First-principles data

Calculations on Pt5Al2O4 (P-3m1) with r²SCAN, intrinsic part, bands filled at 300 K yield a spin Hall conductivity in r2SCAN with the spin along its own flow of 678 ħ/e S/cm and a spin Hall conductivity in r2SCAN of 540 ħ/e S/cm.